formula	space group	system	functional	remark	result
Na₂Mg₅Sn₃	I4/mmm, No. 139	+2.25% biaxial strain in the (001) plane	WC	-	density of states within about 0.2 eV of the Fermi level 0.307 states/eV per atom
MoCoNiCu	I4̄m2, No. 119	+0.75% shear strain between [110] and [001]	DFT-PBE	-	density of states within about 0.2 eV of the Fermi level 0.819 states/eV per atom; mean Fermi velocity 2.733 10⁵ m/s; energy relative to the unstrained cell 0.215 meV/atom; shear stress 0.756 GPa
Sn₂Si₃CGe₄	R3m, No. 160	+3% biaxial strain in the (0001) plane	PW91	-	density of states within about 0.2 eV of the Fermi level 0.088 states/eV per atom
HfRuSe₄	P4/mmm, No. 123	-	DFT-PBE	-	density of states within about 0.2 eV of the Fermi level 0.347 states/eV per atom
ordered Pd₂Ge₀.₅Si₀.₅	P6̄m2, No. 187	at 1.5 GPa	SCAN	-	density of states within about 0.2 eV of the Fermi level 0.460 states/eV per atom
ordered PdPtGe₀.₅Si₁.₅	Pm, No. 6	-	DFT-PBEsol	-	density of states within about 0.2 eV of the Fermi level 0.263 states/eV per atom
CuHfN₂	P3m1, No. 156	-4.5% uniaxial strain along [0001]	DFT (LDA)	-	density of states within about 0.2 eV of the Fermi level 0.811 states/eV per atom; mean Fermi velocity 2.748 10⁵ m/s; energy relative to the unstrained cell 23.66 meV/atom
Sr₂CoWS₆	Fm3̄m, No. 225	at 8 GPa	DFT-PBE	doubtful	density of states within about 0.2 eV of the Fermi level 0.356 states/eV per atom; spin polarisation near the Fermi level 16.57 %
NbTiN₂	P4/mmm, No. 123	-	rev-vdW-DF2	-	density of states within about 0.2 eV of the Fermi level 0.473 states/eV per atom; mean Fermi velocity 7.720 10⁵ m/s; shear modulus (Hill average) 164.3 GPa; Young's modulus (Hill average) 416.6 GPa; elastic constant C11 501.0 GPa; elastic constant C12 255.4 GPa
W₃Ni₂Al₄	C222, No. 21	-	DFT-PBE	-	density of states within about 0.2 eV of the Fermi level 0.719 states/eV per atom
PbCdSe₂	P4/mmm, No. 123	-	WC	-	density of states within about 0.2 eV of the Fermi level 0.165 states/eV per atom; mean Fermi velocity 6.618 10⁵ m/s
beta-iron monoboride	-	no spin	DFT (LDA)	-	density of states within about 0.2 eV of the Fermi level 1.298 states/eV per atom; energy relative to the ferromagnetic start 73.15 meV per Fe atom
IrCuAl₃	P3m1, No. 156	on the lattice of CoCuAl3	DFT-PBEsol	-	density of states within about 0.2 eV of the Fermi level 0.189 states/eV per atom; Drude plasma energy (mean over directions) 5.377 eV; Drude plasma energy (in the basal plane) 5.813 eV; Drude plasma energy (along c) 4.379 eV; resistivity times mean free path, ρλ (mean over directions) 15.57 10⁻¹⁶ Ω m²; resistivity times mean free path, ρλ (in the basal plane) 13.19 10⁻¹⁶ Ω m²
Bi2MnFeO6	R3	+3% biaxial strain in the (0001) plane, other dimensions held	DFT-PBEsol	-	density of states within about 0.2 eV of the Fermi level 0.457 states/eV per atom; spin polarisation near the Fermi level -85.16 %; largest spin moment on one atom 3.498 μB; mean in-plane stress, positive in tension 9.312 GPa
corundum-type titanium(III) oxide	R3̄c, No. 167	+1% biaxial strain in the (10-10) plane	DFT-r2SCAN	doubtful	density of states within about 0.2 eV of the Fermi level 0.382 states/eV per atom
MoReSe4	P-6m2	-	DFT (LDA)	-	density of states within about 0.2 eV of the Fermi level 0.555 states/eV per atom
SrSbP	P4/nmm, No. 129	+1.6% biaxial strain in the (001) plane	PBE+D3	doubtful: the k-mesh, or the interpolation on it, may be too coarse	density of states within about 0.2 eV of the Fermi level 0.108 states/eV per atom
ordered Zr₀.₅Ti₀.₅Se₂	P2/m, No. 10	-0.5% biaxial strain in the (100) plane	DFT (LDA)	-	density of states within about 0.2 eV of the Fermi level 0.229 states/eV per atom; energy relative to the unstrained cell 0.499 meV/atom; mean in-plane stress, positive in tension -0.724 GPa
Zr₅Al₂C₃	R3̄m, No. 166	-1% biaxial strain in the (0001) plane	DFT-r2SCAN	-	density of states within about 0.2 eV of the Fermi level 0.252 states/eV per atom
InNb₂AsS₄	P3̄m1, No. 164	-	LAK	doubtful	density of states within about 0.2 eV of the Fermi level 0.350 states/eV per atom
Fe₂Pt₃Ni₃	Pmmm, No. 47	-	DFT-PBEsol	-	density of states within about 0.2 eV of the Fermi level 0.826 states/eV per atom; spin polarisation near the Fermi level -50.72 %; largest spin moment on one atom 3.097 μB
HfTaC2	R-3m	-	rev-vdW-DF2	-	density of states within about 0.2 eV of the Fermi level 0.280 states/eV per atom; mean Fermi velocity 7.475 10⁵ m/s
CoB (cobalt monoboride)	Pnma, No. 62	+1.2% uniaxial strain along [010]	rSCAN	doubtful	density of states within about 0.2 eV of the Fermi level 0.183 states/eV per atom
ZnSbAsO	P4/nmm, No. 129	at 3 GPa	DFT (LDA)	-	density of states within about 0.2 eV of the Fermi level 0.098 states/eV per atom